Formula, Symmetry, System, Method, Defect formation energy [eV]
Ge2PbC3, P3m1, "neutral O interstitial, 24-atom cell, from the pure elements", PBEsol, -1.28